Computed values

Si2GeC (P-4m2) / r2SCAN (remark: doubtful: it includes the strain energy of another functional's geometry) / mixing enthalpy with respect to F-43m SiGe and F-43m SiC: 458.9 meV per atom